Computed values

compound & symmetry & case & functional & remark & result \\
\hline
Y₄Ru₂Ag & - & thin (0001)-oriented layer, about 8 Å thick, orientation given in the ordered crystal's axes, with lanthanum in place of the outermost yttrium & hybrid DFT (HSE06) & - & mean density of states in a window of roughly ±0.2 eV centred on E_F 0.405 states/eV per atom \\
monoclinic Hf₂Se₃Te & P2/m & - & B3LYP & - & calculated largest energy gap near the Fermi level 0.379 eV; calculated highest occupied to lowest unoccupied eigenvalue gap 0.379 eV \\
tetragonal Mn₄Fe₂GeSi & P4̄m2 & - & DFT (PBEsol) & doubtful & cell length a 3.959 angstrom; lattice parameter c 5.610 angstrom; density 8.159 g/cm³; avg. NN distance r_NN 2.419 angstrom; mean separation ⟨d⟩ between germanium and its 8 closest neighbors 2.441 angstrom \\
monoclinic NbW₃Ni₄Ge₄ & Pm & - & r2SCAN-L & doubtful: it includes the strain energy of another functional's geometry & formation energy referenced to the Pnma phases of NbNiGe and WNiGe -8.948 meV atom⁻¹ \\
triclinic MoTlOI₄ & P1 & - & HISS & not the ground state & highest spin moment of any atom 0.541 μ_B \\
tetragonal HfTi₄C₅ & I4/m & (001)-oriented surface, 8.7 Å slab & r2SCAN+D3(BJ)+SOC & - & work function 4.3 eV \\
rhombohedral Zr₂WTi₂C₅ & R3m & - & SOGGA & - & mean density of states in a window of roughly ±0.4 eV centred on E_F 0.263 states/eV per atom \\
trigonal Ta₂Mo₂CN & P3̄m1 & - & DFT (r2SCAN) & - & cell length a 3.097 angstrom; lattice parameter c 9.434 angstrom \\
monoclinic Ba₃Ga₄Si₂ & C2/m & - & DFT (r2SCAN) & - & calculated VBM–CBM gap 0.0 eV \\
cubic CoNi₇ & Fm3̄m & point defect Cu_Ni (next to 12 Ni), substituted fraction x = 1/28 & r2SCAN+rVV10 & - & mean density of states in a window of roughly ±0.4 eV centred on E_F 1.038 states/eV per atom; spin polarisation in the vicinity of the Fermi level -73.68 %; net magnetic moment of the simulation cell (spin only) 27.39 μ_B; highest spin moment of any atom 1.965 μ_B \\
tetragonal Ag₂ZnIn & I4/mmm & (100)-oriented surface, 4.1 Å slab & GAM & doubtful: it includes the strain energy of another functional's geometry & surface energy σ 0.7 J m⁻² \\
rhombohedral tristrontium dibismuthide (Sr₃Bi₂) & R3̄c & (0001)-oriented surface, 10.8 Å slab & DFT (r2SCAN) & - & CBM depth below vacuum 1.8 eV \\
orthorhombic Hf₂InB₂ & Cmmm & (110)-oriented surface, 6.1 Å slab & MS0 & - & mean density of states in a window of roughly ±0.2 eV centred on E_F 0.489 states/eV per atom \\
rhombohedral CaLa₃Pt₈ & R3m & point defect V_Pt× (site 2 of 4), 48 atoms per supercell & DFT (r2SCAN) & - & mean density of states in a window of roughly ±0.4 eV centred on E_F 0.506 states/eV per atom \\
Ag4TeO5 & I4/m & (100) surface, 12.4 Å film & hybrid DFT (HSE06) & - & ionisation energy 6.7 eV \\
triclinic Pt₂Te₂Se₅S₃ & P1 & - & rVV10 & - & atomic volume 24 A^3/atom \\